Computed values

CuAl2 (I4/mcm), B migration by the interstitial mechanism by RPBE on rescaled r²SCAN geometries (remark: not checked against measurements) => migration barrier for diffusion along [001] (without zero-point energy) 0.28 eV, migration barrier for diffusion along [001] (with zero-point energy from r2SCAN) 0.25 eV
WSi2 (No. 139), B_i diffusion by DFT-r2SCAN (remark: not checked against measurements) => migration barrier for diffusion along [001] (without zero-point energy) 2.05 eV, migration barrier for diffusion along [001] (with zero-point energy) 2.02 eV
Ru (No. 194), N_i diffusion by RPBE on rescaled r²SCAN geometries (remark: the same calculation in r2SCAN missed its lab check on diffusivities) => migration barrier for diffusion along [001] (without zero-point energy) 0.90 eV, migration barrier for diffusion along [001] (with zero-point energy from r2SCAN) 0.90 eV
TaN (No. 189), H_i diffusion by RPBE on rescaled r²SCAN geometries (remark: not checked against measurements) => migration barrier for diffusion along [001] (without zero-point energy) 2.21 eV, migration barrier for diffusion along [001] (with zero-point energy from r2SCAN) 2.18 eV